Computed values

H2* → 2 H* on Cl-precovered Mo(321) (7.2 Cl/nm²), lateral cell area: 1.11 nm² | rev-vdW-DF2 | stretched H–H distance of the dissociating bond in the transition state 1.15 angstrom | TS imaginary mode frequency with a frozen slab (absolute value) 922 cm⁻¹ | net Bader charge on the adsorbate in the activated complex -0.35 e | ZPE correction to the forward barrier -0.10 eV